Simulation summary

Compound, Space group, Method, Result
O6Pb2RuSr, P21/c, SevenNet-l3i5 (machine-learned potential), Voigt–Reuss–Hill shear modulus 29.36 GPa; Young's modulus (Voigt–Reuss–Hill average) 77.76 GPa; polycrystalline Poisson's ratio ν (Hill average) 0.324; polycrystalline longitudinal sound velocity 3.870 km/s; vt (polycrystal) 1.974 km/s; elastic-constant Debye temperature TD 264.6 K
CoGe2Ir2PtSi6, Pm, PET-OMat-S (machine-learned potential), Voigt–Reuss–Hill shear modulus 23.64 GPa; Young's modulus (Voigt–Reuss–Hill average) 67.39 GPa; highest Γ-point phonon frequency of the simulation cell 353.4 cm⁻¹; enthalpy of mixing ΔH_mix from the R3m end members CoIrGeSi3 and PtIrGeSi3 5.304 meV per atom; polycrystalline Poisson's ratio ν (Hill average) 0.425; polycrystalline longitudinal sound velocity 4.650 km/s
LiCd2GaSe3S, Cm, MACE-MPA-0 (machine-learned potential), Voigt–Reuss–Hill shear modulus 16.16 GPa; Young's modulus (Voigt–Reuss–Hill average) 42.49 GPa; highest Γ-point phonon frequency of the simulation cell 305.4 cm⁻¹; enthalpy of mixing ΔH_mix from the I-42m end members LiCd2GaS4 and LiCd2GaSe4 3.634 meV per atom; polycrystalline Poisson's ratio ν (Hill average) 0.314; polycrystalline longitudinal sound velocity 3.631 km/s
C2Ca2Ni, P-3m1, PET-OMat-S (machine-learned potential), Voigt–Reuss–Hill shear modulus 32.56 GPa; Young's modulus (Voigt–Reuss–Hill average) 85.38 GPa; polycrystalline Poisson's ratio ν (Hill average) 0.311